Calculated properties

| Formula | System | Method | Remark | Activation energy (E$_{a}$) relative to the adsorbed reactant state [eV] |
|---|---|---|---|---|
| surface reaction Zn(C$_{2}$H$_{5}$)$_{2}$_ads → Zn(C$_{2}$H$_{5}$)_ads + C$_{2}$H$_{5}$_ads on Ir(111) with a Cl precoverage of 6.8 × 10¹⁴ atoms/cm² | 1.03 nm² cell | optB88-vdW//rev-vdW-DF2 | the same calculation in rev-vdW-DF2 missed its lab check on clean surfaces' barriers; an adsorbed state may be short-lived; it may split as it lands; the saddle is mainly another motion than the bond's breaking | 0.02 |